Q: What does r2SCAN meta-GGA give for ZrTi2 in Cmcm?
A: The universal anisotropy index is 0.31.

Task: estimate the r2SCAN meta-GGA result for Sc2MgMn in P4/mmm.
Answer: universal anisotropy index 1.6

Q: What does r2SCAN meta-GGA give for SrCa2GeN in P4/mmm?
A: The universal anisotropy index is 0.13.

Task: estimate the r2SCAN meta-GGA result for CoPd2Pt in P4mm.
Answer: universal anisotropy index 1.6

Task: estimate the r2SCAN meta-GGA result for Fe2MnGe in F-43m.
Answer: universal anisotropy index 33

Q: What does r2SCAN meta-GGA give for CoIn5 in I4/mcm?
A: The universal anisotropy index is 0.44.

Q: What does r2SCAN meta-GGA give for LiEuTiO4 in Pbcm?
A: The universal anisotropy index is 4.6.

Q: What does r2SCAN meta-GGA give for Ti5SnSb2 in I4/mcm?
A: The universal anisotropy index is 0.45.